Calculated properties

| compound | space group | case | method | remark | result |
|---|---|---|---|---|---|
| CsKPdH2 | I4mm, no. 107 | K_{Cs}⁰ defect, 25-atom supercell, elemental reference states | vdW-DF-C09 | - | defect formation energy 0.0 eV |
| Zr2CoSi2 | C2/m, no. 12 | - | r2SCAN | - | energy of formation -0.9 eV per atom |
| Au2CuSn | R3m, no. 160 | Zn_{Au} defect (11-fold site), 6.25% Zn substitution | r2SCAN+SOC | - | density of states within about 0.4 eV of the Fermi level 0.319 states/eV per atom |
| In2Al5P3As4 | R3m, no. 160 | Te_{P} defect (next to 4 Al), 1 of 9 replaced | r2SCAN | - | lattice constant a 4.067 Å; lattice constant c 69.59 Å; mean distance from the doped site to its 4 nearest neighbours 2.728 Å; change in volume per atom 1.640 % |
| (110)-oriented TiRhCoZn surface | F-43m, no. 216 | 4.2 Å thick film | HISS | - | density of states within about 0.2 eV of the Fermi level 0.458 states/eV per atom |
| Ba2MnPt3Sn4 | P-4m2, no. 115 | - | BEEF-vdW | - | density of states within about 0.4 eV of the Fermi level 0.571 states/eV per atom; spin polarisation near the Fermi level -4.64 %; largest spin moment on one atom 3.714 μB |
| Ag3Cu2 | R-3m, no. 166 | V_{Cu}⁰ defect, 35 atoms per supercell | r2SCAN | - | mean outward shift of the defect site's first shell of neighbours -0.004 Å; largest shift of a host atom 0.140 Å |
| YScAuAg | F-43m | neutral O interstitial, 32-atom cell, from the pure elements | SevenNet-l3i5 (machine-learned potential) | doubtful: a label or description may not fit the structure that was computed | defect formation energy -3.5 eV |
| PtTe | R-3m | - | optB88-vdW | - | density of states within about 0.4 eV of the Fermi level 0.470 states/eV per atom |
| TaV3Ir2Co4 | Amm2 | - | SCAN+rVV10 | - | density of states within about 0.4 eV of the Fermi level 0.850 states/eV per atom |
| (110)-oriented Ti3WRu2 surface | P4/mmm, no. 123 | 6.5 Å thick film | PBEsol | - | surface energy 2.9 J/m² |
| (101)-oriented Cu2SiSe4 surface | I-42m, no. 121 | 9.5 Å thick film | r2SCAN | - | density of states within about 0.2 eV of the Fermi level 0.728 states/eV per atom |